DFT results

Zr2TcIn [P4/mmm] | r2SCAN meta-GGA | density: 8.23 g/cm³ | energy above competing phases: -8 meV/atom | cohesive energy: 5.47 eV/atom | states at Fermi level: 0.26 per eV per atom
titanium tantalum selenide TiTa2Se7 [C2/m, no. 12] | r2SCAN+D4 | density: 7.24 g/cm³ | energy above competing phases: 48 meV/atom | states at Fermi level: 0.23 per eV per atom